Task: estimate the r2SCAN+rVV10 result for the NiPS3 bilayer.
Answer: normal traction–separation stiffness 58.2 GPa/nm, interfacial shear stiffness 14.1 GPa/nm and spacing between the closest atomic planes of the two layers 3.300 Å

Task: estimate the r²SCAN result for MoRu on amorphous ZrO2 (remark: a learned potential made the glass; this method failed a lab check: effective work function on HfO₂).
Answer: effective workfunction Φ_eff 4.155 eV

Task: estimate the HSE06+SOC result for the In0.875Al0.0625Ga0.0625Sb/In0.5625Al0.3125Ga0.125Sb heterojunction, coherently strained to (001)-oriented In0.9375Ga0.0625Sb.
Answer: conduction-band edge of In0.5625Al0.3125Ga0.125Sb above that of In0.875Al0.0625Ga0.0625Sb 0.232 eV, valence-band edge of In0.875Al0.0625Ga0.0625Sb above that of In0.5625Al0.3125Ga0.125Sb 0.035 eV, calculated band gap E_g of In0.875Al0.0625Ga0.0625Sb 0.138 eV and calculated band gap E_g of In0.5625Al0.3125Ga0.125Sb 0.404 eV

Q: What does r²SCAN give for largely disordered IrMg on amorphous HfO2 (remark: a learned potential made the glass; this method failed its lab check)?
A: The effective workfunction Φ_eff is 4.072 eV.